First-principles data

Within r2SCAN+rVV10, P63/mmc Ti2AlN(10-10) deposited on P63mc ZnO(10-10) is found to have a shortest distance across of 1.82 Å and an interface dipole of -0.414 eV.